{"formula": "CdHgZn3Se5", "sg": "Imm2", "case": "(100) surface, 6.2 Å film", "xc": "DFT-LDA", "ionisation energy [eV]": 5.42}
{"formula": "ReOF2", "case": "sheet", "xc": "HSE06 hybrid DFT", "electron affinity [eV]": 7.33}
{"formula": "CoAgK2H6", "sg": "P-3m1", "xc": "HISS", "theoretical energy band gap [eV]": 3.80}
{"formula": "CrAlB", "sg": "P2/m", "xc": "TM", "density of states N(E) averaged over approximately E_F ± 0.4 eV [states/eV per atom]": 0.595}
{"formula": "Ca2RaAs2", "sg": "P-3m1", "xc": "MVS", "theoretical smallest valence-to-conduction band gap at the same k-point [eV]": 2.116}
{"formula": "Ag3Pt2", "sg": "R-3m", "case": "(10-11) face, 9.6 Å film", "xc": "r2SCAN meta-GGA", "average nearest-neighbor distance ⟨d_NN⟩ [Å]": 2.746, "slab thickness d between the centres of the outermost atoms [Å]": 8.386, "minimum interatomic distance [Å]": 2.641}
{"formula": "Zn2Hg2MgTe5", "sg": "R3m", "case": "(11-20) face, 6.7 Å film", "xc": "AM05", "theoretical energy band gap [eV]": 1.63}
{"formula": "NiNb8", "sg": "I4/mmm", "xc": "DFT (PBEsol)", "density of states N(E) averaged over approximately E_F ± 0.4 eV [states/eV per atom]": 0.998}
{"formula": "LuYO3", "sg": "R3c", "case": "neutral Lu vacancy (V_Lu), 30-atom cell, from the pure elements", "xc": "DFT (PBEsol)", "formation energy E_f [eV]": 13.37}
{"formula": "SnZrS2Te2", "sg": "P-3m1", "case": "neutral S vacancy (V_S), 24-atom cell", "xc": "rev-vdW-DF2", "density of states N(E) averaged over approximately E_F ± 0.4 eV [states/eV per atom]": 0.650}
{"formula": "PdPtSe2O6", "sg": "P-1", "xc": "rev-vdW-DF2", "directional harmonic mean hole mass ⟨1/m_h*⟩⁻¹ [m₀]": 2.418, "polycrystalline shear modulus in the Voigt-Reuss-Hill approximation [GPa]": 14.18, "E_Hill [GPa]": 36.69, "highest Γ-point phonon frequency of the simulation cell [cm⁻¹]": 731.5, "ν_H": 0.294}
{"formula": "TaMo3Se8", "sg": "Pmm2", "case": "P substituting for Se (site 3 of 4), 1 in 16", "xc": "SevenNet-l3i5 (machine-learned potential)", "remark": "doubtful: it includes the strain energy of another functional's geometry", "substitution energy [eV]": 0.54}
{"formula": "Rh3Cr", "sg": "I4/mmm", "xc": "r2SCAN meta-GGA", "magnetization M [μB per atom]": 0.51}
{"formula": "Sc3Ir2Ga3", "sg": "P31m", "case": "neutral Ir-on-Ga antisite, 24-atom cell", "xc": "r2SCAN meta-GGA", "density of states N(E) averaged over approximately E_F ± 0.4 eV [states/eV per atom]": 0.577}
{"formula": "Nb2W", "case": "(001) film, about 10 Å thick, with Si for the outermost Nb", "xc": "optPBE-vdW", "work function φ [eV]": 4.75}
{"formula": "Al3Ag2", "sg": "R-3m", "case": "(10-11) face, 7.6 Å film", "xc": "WC", "remark": "doubtful: it includes the strain energy of another functional's geometry", "surface energy [J/m^2]": 1.05}
{"formula": "NiAuSnSb", "case": "(11-20) film, about 10 Å thick (on the ordered crystal's own axes), with Pb for the outermost Sn", "xc": "r2SCAN meta-GGA", "work function φ [eV]": 4.36}
{"formula": "Hg3CdTe4", "sg": "I-42m", "xc": "HSE06 hybrid DFT", "theoretical width of the largest electronic gap close to E_F [eV]": 0.265, "theoretical E_LUMO − E_HOMO [eV]": 0.265}
{"formula": "AlB3As4", "sg": "R3m", "case": "Te substituting for As (site 4 of 4), 1 in 16", "xc": "r2SCAN meta-GGA", "substitution energy [eV]": 2.08}
{"formula": "AgAu2", "sg": "Cmcm", "case": "(100) face, 6.1 Å film", "xc": "WC", "remark": "doubtful: it includes the strain energy of another functional's geometry", "surface energy [J/m^2]": 1.34}
{"formula": "ScCo2Sn", "sg": "Fm-3m", "case": "Ta substituting for Sc, 1 in 8", "xc": "SOGGA11", "density of states N(E) averaged over approximately E_F ± 0.4 eV [states/eV per atom]": 0.569, "spin polarization around the Fermi energy [%]": 20.62, "total spin moment m_s of the cell [μB]": 10.02, "highest spin magnetic moment among all atomic sites [μB]": 0.723}
{"formula": "Sn7Si9", "sg": "Cm", "case": "neutral Sn vacancy (V_Sn) (site 5 of 7), 48-atom cell", "xc": "r2SCAN meta-GGA", "remark": "doubtful: the moment doesn't fit the electron count, so bands are partly filled on this k-mesh", "total spin moment m_s of the cell [μB]": 0.667, "highest spin magnetic moment among all atomic sites [μB]": 0.115}
{"formula": "Ti2ZnMnO6", "sg": "R3", "case": "neutral Zn-on-Ti antisite (Zn_Ti) (site 2 of 2), 40-atom cell", "xc": "HSE06 hybrid DFT", "remark": "doubtful", "theoretical width of the largest electronic gap close to E_F [eV]": 1.704}
{"formula": "HfZr4TiN6", "sg": "P3m1", "case": "O substituting for N (site 1 of 6), 1 in 18", "xc": "HSE06 hybrid DFT", "substitution energy [eV]": -1.55}